First-principles data

We ran PBE+D3(BJ) on a neutral S antisite on the Sn site in ZrSnS4 (#164) (supercell of 24 atoms) and found that its average outward movement of the atoms coordinating the defect site is -0.092 angstrom and its greatest distance moved by any host atom is 0.094 angstrom.

When a neutral Ga monovacancy (site 3 of 4) in Ga4TeSe3 (#156) (supercell of 32 atoms) is calculated with PBE+D3(BJ), the average outward movement of the atoms coordinating the defect site is -0.426 angstrom and the greatest distance moved by any host atom is 0.826 angstrom.